Computed values

tetragonal Zr4ZnGa in I422; PBEsol; bulk resistivity × MFP, c direction: 11.86 10⁻¹⁶ Ω m²
rhombohedral Mo2GaC in R3m; r2SCAN (remark: doubtful); bulk resistivity × MFP, c direction: 22.03 10⁻¹⁶ Ω m²
MgCuAl in I4mm, on the lattice of MgZnAl; PBEsol; bulk resistivity × MFP, c direction: 8.631 10⁻¹⁶ Ω m²
rhombohedral Mg2Cu3Ge in R-3m; r2SCAN; bulk resistivity × MFP, c direction: 12.35 10⁻¹⁶ Ω m²